Simulation summary

| compound | space group | case | method | result |
|---|---|---|---|---|
| AgHg2GaTe4 | I-42m | biaxial ε_∥ = +2.4%, (001) plane | PBEsol+D3 | computed band-gap energy 0.00 eV |
| Sn3TeSe5 | R3 | - | rVV10 | lowest zone-center optical phonon frequency (negative if imaginary) 48.36 cm⁻¹ |
| BaPAs | P21/m | - | rev-vdW-DF2 | atomic volume 28.1 Å3/atom |
| NaCu3Se2 | P-3m1 | - | DFT (r2SCAN) | E_form -0.42 eV atom⁻¹ |